Calculated properties

r²SCAN predicts that a Si dangling bond (backed by two C and one N) with added H near the interface of nitrided SiO2 on 4H-SiC(11-20) (interface 2, 0.7 Å inside the 4H-SiC) (remark: one site in one model; a lower structure may be missing; the same calculation in HSE06 missed its lab check) has a binding energy (positive if bound) relative to interstitial H 6.8 Å into the 4H-SiC (Fermi level at the VBM of 4H-SiC) of 1.73 eV, a binding energy (positive if bound) relative to interstitial H 6.8 Å into the 4H-SiC (Fermi level at mid-gap of 4H-SiC) of 3.96 eV and a binding energy (positive if bound) relative to interstitial H 6.8 Å into the 4H-SiC (Fermi level at the CBM of 4H-SiC) of 2.60 eV.